cubic perovskite KTaO3 (-1.2% (001) biaxial strain) was studied in GW (G₀W₀@LDA), where its theoretical band gap equals 3.64 eV. Experimentally, KTaO3 (Pm-3m) has a band gap of 3.5 eV (n-type).